First-principles data

A substitutional lanthanum impurity at the zirconium site complexed with a substitutional chlorine impurity at the oxygen site in monoclinic zirconia (charge +1, spin 1/2, on the O site with 3 Zr at a mean 2.09 Å, about C1 symmetry, nucleus: La with 6 O at 2.25 to 2.46 Å and 1 Cl at 2.84 Å, part of the defect, 3.75 Å from the atom with the most spin) was studied in HSE06 (remark: this charge is never the stable one; the isotropic part lacks core polarization), where its principal ¹³⁹La hyperfine coupling of smallest magnitude equals -0.35 MHz, its middle eigenvalue of the ¹³⁹La hyperfine interaction tensor (ordered by absolute value) equals -0.88 MHz and its lanthanum-139 principal hyperfine constant Azz (largest in magnitude) equals -1.52 MHz.
A substitutional cobalt impurity at the lanthanum site in hexagonal lanthanum oxide (charge +1, spin 5/2, about C3v symmetry, nucleus: La with 7 O at 2.36 to 2.67 Å, 3.99 Å from the atom with the most spin, mean of 6 alike) was studied in HSE06 (remark: hardly checked against measurements for such a metal; the isotropic part lacks core polarization), where its principal ¹³⁹La hyperfine coupling of smallest magnitude equals 2.05 MHz, its middle eigenvalue of the ¹³⁹La hyperfine interaction tensor (ordered by absolute value) equals 2.26 MHz and its lanthanum-139 principal hyperfine constant Azz (largest in magnitude) equals 4.82 MHz.